* TiMg2GeO6 (space group R3), +1.2% (0001) biaxial strain: DFT (PBEsol) lattice constant a 5.077 Å, lattice constant c 13.66 Å, density 4.333 g/cm³, mean distance to the nearest neighbour 1.914 Å, shortest distance from Ge to its first shell of neighbours 1.863 Å, longest distance from Ge to its first shell of neighbours 2.000 Å